ωB97M(2)//PBE0-D3(BJ) predicts that the gas-phase reaction Cu(dmamp)2 → Cu(dmamp) + dmamp (dmamp: 1-dimethylamino-2-methyl-2-propoxo) (remark: not checked against measurements) has a bond dissociation enthalpy at 298 K of 351.1 kJ/mol. CCSD(T)//PBE0-D3(BJ) gives the gas-phase reaction Ge(NH2)(NMe2)3 → Ge(NMe2)3 + NH2 (remark: not checked against measurements) a bond dissociation enthalpy at 298 K of 363.7 kJ/mol. ωB97M-V//PBE0-D3(BJ) predicts that the gas-phase reaction ZrMe(NMe2)3 → Zr(NMe2)3 + Me (remark: not checked against measurements) has a bond dissociation enthalpy at 298 K of 314.2 kJ/mol, a Gibbs free energy of reaction at 298 K and 1 bar of 269 kJ/mol, a Gibbs free energy of reaction at 500 K and 1 bar of 238 kJ/mol and a Gibbs free energy of reaction at 700 K and 1 bar of 206 kJ/mol. r²SCAN-D4//PBE0-D3(BJ) gives the gas-phase reaction Zr(NMe2)4(C2H4) → Zr(NMe2)4 + C2H4 (remark: not checked against measurements; a ligand is only loosely held) a bond dissociation enthalpy at 298 K of 11.5 kJ/mol. PBE0-D3(BJ) predicts that the gas-phase reaction AlCl2(NMe2) → AlCl2 + NMe2 (remark: not checked against measurements) has a bond dissociation enthalpy at 298 K of 368.1 kJ/mol and a ΔrS(298 K, 1 bar) of 190 J/(mol K). CCSD(T)//PBE0-D3(BJ) predicts that the gas-phase reaction Li(guan) → Li + guan (guan: N,N'-diisopropyl-2-dimethylamidoguanidinato) (remark: not checked against measurements; the program warned about an electronic state) has a bond dissociation enthalpy at 298 K of 386.9 kJ/mol. ωB97M-V//PBE0-D3(BJ) predicts that the gas-phase reaction ZrCp(NEt2)3 → ZrCp(NEt2)2 + NEt2 (remark: not checked against measurements) has a bond dissociation enthalpy at 298 K of 339.4 kJ/mol, a Gibbs free energy of reaction at 298 K and 1 bar of 272 kJ/mol, a Gibbs free energy of reaction at 500 K and 1 bar of 227 kJ/mol and a Gibbs free energy of reaction at 700 K and 1 bar of 183 kJ/mol. r²SCAN-D4//PBE0-D3(BJ) predicts that the gas-phase reaction In(SiH3)Cl2 → In(SiH3)Cl + Cl (remark: not checked against measurements) has a bond dissociation enthalpy at 298 K of 377.0 kJ/mol.